DFT results

Crystal & Space group & Method & Result \\
\hline
triclinic C$_{16}$H$_{17}$NO$_3$S$_2$ & #2 & r2SCAN+rVV10 & N 2p orbital occupancy per atom 3.2; band center ε_2p − E$_{VBM}$ of occupied N states -5.38 eV; S 3p orbital occupancy per atom 4.1; band center ε_3p − E$_{VBM}$ of occupied S states -1.88 eV \\
tetragonal VNi$_6$Zn & #123 & r2SCAN meta-GGA & V 3d orbital occupancy per atom 3.9; centroid of the occupied V 3d PDOS (E$_F$ = 0) -2.81 eV; Ni 3d orbital occupancy per atom 8.9; centroid of the occupied Ni 3d PDOS (E$_F$ = 0) -2.07 eV; Zn 3d orbital occupancy per atom 10; centroid of the occupied Zn 3d PDOS (E$_F$ = 0) -7.29 eV \\
cubic RuTeSe & #198 & r2SCAN meta-GGA & Se 4p orbital occupancy per atom 4.3; band center ε_4p − E$_{VBM}$ of occupied Se states -3.60 eV \\
rhombohedral La$_3$Cu$_2$Ga$_7$ & #166 & r2SCAN meta-GGA & Ga 4s orbital occupancy per atom 1.1; centroid of the occupied Ga 4s PDOS (E$_F$ = 0) -6.35 eV; Ga 4p orbital occupancy per atom 2.1; centroid of the occupied Ga 4p PDOS (E$_F$ = 0) -3.09 eV \\
trigonal Ca$_{10}$(PO$_4$)$_6$Te & #147 & r2SCAN meta-GGA & P 3p orbital occupancy per atom 1.0; band center ε_3p − E$_{VBM}$ of occupied P states -6.33 eV; O 2p orbital occupancy per atom 5.2; band center ε_2p − E$_{VBM}$ of occupied O states -4.02 eV; Te 5s orbital occupancy per atom 1.8; band center ε_5s − E$_{VBM}$ of occupied Te states -9.09 eV \\
monoclinic CsRb$_2$VCl$_6$ & #11 & r2SCAN+U+rVV10 & Cs 5p orbital occupancy per atom 6.0; band center ε_5p − E$_{VBM}$ of occupied Cs states -7.25 eV; Rb 4p orbital occupancy per atom 6.0; band center ε_4p − E$_{VBM}$ of occupied Rb states -9.63 eV; V 3d orbital occupancy per atom 3.4; band center ε_3d − E$_{VBM}$ of occupied V states -1.78 eV \\
tetragonal La$_2$Rh$_3$ZnSi$_4$ & #115 & r2SCAN meta-GGA & Zn 3d orbital occupancy per atom 9.9; centroid of the occupied Zn 3d PDOS (E$_F$ = 0) -7.54 eV; Si 3p orbital occupancy per atom 2.9; centroid of the occupied Si 3p PDOS (E$_F$ = 0) -3.23 eV \\
tetragonal Mg$_2$Rh$_5$GeP$_2$ & #127 & r2SCAN meta-GGA & Rh 4d orbital occupancy per atom 8.4; centroid of the occupied Rh 4d PDOS (E$_F$ = 0) -3.29 eV; Ge 4s orbital occupancy per atom 1.4; centroid of the occupied Ge 4s PDOS (E$_F$ = 0) -9.74 eV; Ge 4p orbital occupancy per atom 2.9; centroid of the occupied Ge 4p PDOS (E$_F$ = 0) -4.07 eV \\
orthorhombic BiPd$_3$O$_6$ & #65 & r2SCAN meta-GGA & Bi 6s orbital occupancy per atom 1.8; centroid of the occupied Bi 6s PDOS (E$_F$ = 0) -9.55 eV; Bi 6p orbital occupancy per atom 1.3; centroid of the occupied Bi 6p PDOS (E$_F$ = 0) -4.90 eV; Pd 4d orbital occupancy per atom 8.2; centroid of the occupied Pd 4d PDOS (E$_F$ = 0) -3.65 eV \\
Sr2Mg12Pt7 & P-6 & r2SCAN meta-GGA & Pt 5d orbital occupancy per atom 9.6; centroid of the occupied Pt 5d PDOS (E$_F$ = 0) -3.19 eV \\
orthorhombic SrCa$_2$PbS$_4$ & #74 & r2SCAN+rVV10 & Pb 6s orbital occupancy per atom 2.0; band center ε_6s − E$_{VBM}$ of occupied Pb states -6.52 eV; Pb 6p orbital occupancy per atom 1.6; S 3p orbital occupancy per atom 5.3; band center ε_3p − E$_{VBM}$ of occupied S states -1.81 eV \\
monoclinic Y$_2$PtSn$_2$ & #12 & r2SCAN meta-GGA & Y 4d orbital occupancy per atom 2.1; centroid of the occupied Y 4d PDOS (E$_F$ = 0) -2.37 eV; Pt 5d orbital occupancy per atom 9.0; centroid of the occupied Pt 5d PDOS (E$_F$ = 0) -3.78 eV; Sn 5s orbital occupancy per atom 1.3; centroid of the occupied Sn 5s PDOS (E$_F$ = 0) -8.00 eV \\
triclinic KSn(SO$_4$)F & #2 & r2SCAN meta-GGA & S 3p orbital occupancy per atom 1.2; band center ε_3p − E$_{VBM}$ of occupied S states -7.06 eV; O 2p orbital occupancy per atom 4.9; band center ε_2p − E$_{VBM}$ of occupied O states -3.84 eV; F 2p orbital occupancy per atom 5.7; band center ε_2p − E$_{VBM}$ of occupied F states -4.07 eV \\
hexagonal Na$_2$TaNbSe$_4$ & #187 & r2SCAN meta-GGA & Ta 5d orbital occupancy per atom 4.1; band center ε_5d − E$_{VBM}$ of occupied Ta states -3.03 eV; Nb 4d orbital occupancy per atom 4.2; band center ε_4d − E$_{VBM}$ of occupied Nb states -3.04 eV; Se 4p orbital occupancy per atom 4.6; band center ε_4p − E$_{VBM}$ of occupied Se states -4.22 eV \\
monoclinic Co$_4$Rh$_3$Ir$_2$ & #12 & r2SCAN meta-GGA & Co 3d orbital occupancy per atom 7.6; centroid of the occupied Co 3d PDOS (E$_F$ = 0) -2.81 eV; Rh 4d orbital occupancy per atom 8.3; centroid of the occupied Rh 4d PDOS (E$_F$ = 0) -3.19 eV; Ir 5d orbital occupancy per atom 7.9; centroid of the occupied Ir 5d PDOS (E$_F$ = 0) -3.66 eV \\
MgIn2Sn5 & Imm2 & r2SCAN meta-GGA & In 5s orbital occupancy per atom 1.4; centroid of the occupied In 5s PDOS (E$_F$ = 0) -4.56 eV; In 5p orbital occupancy per atom 1.8; centroid of the occupied In 5p PDOS (E$_F$ = 0) -4.24 eV; Sn 5s orbital occupancy per atom 1.7; centroid of the occupied Sn 5s PDOS (E$_F$ = 0) -6.60 eV \\
triclinic Li$_6$Mn$_2$O$_5$F$_2$ & #1 & r2SCAN+U & Mn 3d orbital occupancy per atom 4.9; band center ε_3d − E$_{VBM}$ of occupied Mn states -3.65 eV; O 2p orbital occupancy per atom 5.3; band center ε_2p − E$_{VBM}$ of occupied O states -2.81 eV; F 2p orbital occupancy per atom 5.8; band center ε_2p − E$_{VBM}$ of occupied F states -6.00 eV \\
BiNpCl2F6 & Pmmn & r2SCAN+rVV10 & Bi 6s orbital occupancy per atom 1.9; band center ε_6s − E$_{VBM}$ of occupied Bi states -8.41 eV; Bi 6p orbital occupancy per atom 1.3; band center ε_6p − E$_{VBM}$ of occupied Bi states -2.97 eV; Np 6d orbital occupancy per atom 1.2; band center ε_6d − E$_{VBM}$ of occupied Np states -4.65 eV \\
BeCdSn2As4 & I-42m & r2SCAN+rVV10 & Cd 4d orbital occupancy per atom 10; band center ε_4d − E$_{VBM}$ of occupied Cd states -8.45 eV; Sn 5s orbital occupancy per atom 1.3; band center ε_5s − E$_{VBM}$ of occupied Sn states -7.89 eV; Sn 5p orbital occupancy per atom 2.2; As 4s orbital occupancy per atom 1.5 \\
tetragonal La$_2$Zn$_4$Ga$_3$Si & #115 & r2SCAN meta-GGA & Ga 4s orbital occupancy per atom 1.4; centroid of the occupied Ga 4s PDOS (E$_F$ = 0) -6.54 eV; Ga 4p orbital occupancy per atom 2.8; centroid of the occupied Ga 4p PDOS (E$_F$ = 0) -2.69 eV; Si 3p orbital occupancy per atom 3.1; centroid of the occupied Si 3p PDOS (E$_F$ = 0) -3.34 eV \\
tetragonal CrRh$_9$Pt$_2$ & #123 & r2SCAN meta-GGA & Cr 3d orbital occupancy per atom 4.9; centroid of the occupied Cr 3d PDOS (E$_F$ = 0) -2.33 eV; Rh 4d orbital occupancy per atom 8.2; centroid of the occupied Rh 4d PDOS (E$_F$ = 0) -3.03 eV; Pt 5d orbital occupancy per atom 8.8; centroid of the occupied Pt 5d PDOS (E$_F$ = 0) -4.04 eV \\
YAg3Ga3 & P21/m & r2SCAN meta-GGA & Y 4d orbital occupancy per atom 2.2; centroid of the occupied Y 4d PDOS (E$_F$ = 0) -2.48 eV; Ag 4d orbital occupancy per atom 9.8; centroid of the occupied Ag 4d PDOS (E$_F$ = 0) -5.28 eV; Ga 4s orbital occupancy per atom 1.2; centroid of the occupied Ga 4s PDOS (E$_F$ = 0) -6.75 eV \\
monoclinic Ca$_2$CuTcO$_6$ & #14 & r2SCAN+U & Cu 3d orbital occupancy per atom 9.2; band center ε_3d − E$_{VBM}$ of occupied Cu states -4.16 eV; Tc 4d orbital occupancy per atom 4.4; band center ε_4d − E$_{VBM}$ of occupied Tc states -5.71 eV; O 2p orbital occupancy per atom 5.0; band center ε_2p − E$_{VBM}$ of occupied O states -3.76 eV \\
tetragonal La$_2$TiIr$_3$Ge$_4$ & #115 & r2SCAN meta-GGA & La 5d orbital occupancy per atom 2.1; centroid of the occupied La 5d PDOS (E$_F$ = 0) -2.73 eV; La 4f orbital occupancy per atom 0.2; centroid of the occupied La 4f PDOS (E$_F$ = 0) -1.70 eV; Ti 3d orbital occupancy per atom 2.8; centroid of the occupied Ti 3d PDOS (E$_F$ = 0) -1.61 eV \\